Within r2SCAN+rVV10, the band of the torsion of OH bonded to Si (one mode per cell) at the reacting site before the step O-H* + SiH3(NiPr2) → O-SiH3* + HNiPr2 on amorphous SiO2 with 4.1 OH per nm² (1.5 nm² cell) (remark: not checked against measurements; one small patch, and a learned potential made the glass; less sure, as it couples to atoms that were held) is found to have an infrared intensity (per cell, field normal to the surface) of 13 km/mol.